Computed values

crystal & symmetry & system & method & remark & result \\
\hline
Al3 Sc1 Zr2 & Imma, no. 74 & - & r2SCAN+SOC & - & DOS near E$_{F}$ (about ±0.4 eV) 0.703 states/eV per atom \\
ScInS3 & Cmc21 & - & rVV10 & - & hole effective mass (harmonic mean over directions) 0.541 mₑ \\
Co1 Si1 Zr1(100) slab & Pnma, no. 62 & 12.8 Å thick film & HSE06 hybrid DFT & - & work function φ 4.8 eV \\
Li1 P1 Sr1 & P6$_{3}$/mmc, no. 194 & $\mathrm{V_{Sr}}^{0}$ center, simulation box of 24 atoms & r2SCAN meta-GGA & - & mean radial displacement of the defect's first coordination shell (positive outward) -0.354 angstrom; maximum displacement of a host atom from its unrelaxed position 0.777 angstrom \\
sodium tantalate (NaTaO$_{3}$) & Cmcm, no. 63 & $\mathrm{V_{O}}^{0}$ center (site 3 of 3), simulation box of 40 atoms & SCAN+rVV10 & doubtful: the moment doesn't fit the electron count, so bands are partly filled on this k-mesh & total spin moment m$_{s}$ of the cell 1.339 μ_B; maximum site-projected spin moment 0.126 μ_B \\
As2 Ga2 In3 Sb3 & C2, no. 5 & - & PBEsol+D3(BJ) & - & calculated E$_{g}$ 0.0 eV \\
Ag1 Se1 Y2 & Cmcm, no. 63 & - & optB86b-vdW & doubtful: it includes the strain energy of another functional's geometry & E$_{form}$ -1.1 eV/atom \\
Mo1 S3 Se1 W1 & Pmn2$_{1}$, no. 31 & - & r2SCAN+D3(BJ) & - & hole effective mass (harmonic mean over directions) 0.743 mₑ \\
cubic Laves phase TaCr$_{2}$ & - & $\mathrm{Nb_{Cr}}$ center, sublattice concentration 1/16 & HSE06 hybrid DFT & - & substitutional energy -0.5 eV \\
arsenic triselenide (As$_{2}$Se$_{3}$) & C2/m, no. 12 & $\mathrm{Ir_{As}}$ center (3-fold site), sublattice concentration 1/12 & DFT (PBEsol) & doubtful: it includes the strain energy of another functional's geometry & substitutional energy 0.8 eV \\
N3 O2 Zr8(100) slab & C2/m, no. 12 & 15.6 Å thick film & r2SCAN meta-GGA & - & work function φ 4.3 eV \\
As1 Bi2 Ti6 & P31m, no. 157 & $\mathrm{As_{Bi}}^{0}$ center, relative to the pure elements, supercell of 27 atoms & r2SCAN meta-GGA & - & formation energy E$_{f}$ -1.7 eV \\
TiPt2CuAl2 & P2/m & Ag substituting for Pt (12-fold site), 1 in 12 & HSE03 & - & DOS near E$_{F}$ (about ±0.4 eV) 0.345 states/eV per atom \\
cesium hexachloroselenate (Cs$_{2}$SeCl$_{6}$) & Fm$\bar{3}$m, no. 225 & (110)-oriented surface, 10.9 Å thick film & HSE12s & - & ionization energy 7.2 eV \\
Ag2 Ba1 Hf1 Se4(100) slab & I222, no. 23 & 10.0 Å thick film & r2SCAN meta-GGA & - & EA 4.8 eV \\
Cd3 Se7 Zn4 & R3, no. 146 & $\mathrm{Cu_{Cd}}$ center, sublattice concentration 1/6 & DFT-LDA & doubtful: the moment doesn't fit the electron count, so bands are partly filled on this k-mesh & total spin moment m$_{s}$ of the cell 0.734 μ_B; maximum site-projected spin moment 0.192 μ_B \\